Simulation summary

1. Ba6Mg5Ag [Cmmm], (100) surface, 9.0 Å film: PBEsol density of states within about 0.2 eV of the Fermi level 1.143 states/eV per atom